Within TPSS, Zn2Mg3O5(100) surface in C2/m (slab thickness = 17.3 Å) (remark: doubtful: it includes the strain energy of another functional's geometry) is found to have a surface energy of 2.7 J/m².
An ultrathin sheet of Sn2ZrS6 was studied in WC, where its calculated band gap equals 0.9 eV.
GeSi2C2Sn in I-4m2 was studied in MACE-MPA-0 (machine-learned potential) (remark: doubtful: it relaxed to a cell whose proportions differ from the given one's by over 8%), where its shear modulus (Hill average) equals 46.85 GPa, its Young's modulus (Hill average) equals 123.8 GPa, its elastic constant C11 equals 177.9 GPa, its elastic constant C12 equals 56.11 GPa, its elastic constant C13 equals 101.3 GPa and its elastic constant C33 equals 172.3 GPa.
AlSc2N3(001) surface in Immm (slab thickness = 4.6 Å) was studied in PBE, where its surface energy equals 2.9 J/m².
A substitutional Si impurity at the Ga site (SiGa) (site 1 of 2) in Al3Ga2InAs6 in Pm (1/4 substitution) was studied in PBEsol (remark: doubtful), where its substitution energy equals 1.3 eV.
F substituting for O (site 2 of 4) in BaSr2Hf3O9 in P4/mmm (1 in 18) was studied in SevenNet-l3i5+D3(BJ) (machine-learned potential), where its substitution energy equals 0.6 eV.
Within r2SCAN+D3(BJ), LiBeAs in P4/nmm (remark: doubtful: it includes the strain energy of another functional's geometry) is found to have a formation energy of -0.6 eV per atom.
A neutral Ge monovacancy (VGe) (next to 3 Ge and 1 Zn) in ZnGe2SiTe2 in R3m (calculated in a cell of 24 atoms) was studied in LDA, where its density of states within about 0.4 eV of the Fermi level equals 0.346 states/eV per atom.
Within HSE06@PBE, CO2 in P6222 is found to have a calculated band gap of 8.7 eV.
Within SCAN, ZnBeO2(110) surface in I-42d (slab thickness = 9.0 Å) (remark: doubtful: it includes the strain energy of another functional's geometry) is found to have a surface energy of 1.4 J/m².
CoScTe(110) surface in F-43m (slab thickness = 8.6 Å) was studied in PBE, where its electron affinity equals 3.4 eV.
GaAlS3 in C2/m was studied in PBEsol, where its elastic Debye temperature equals 438.3 K.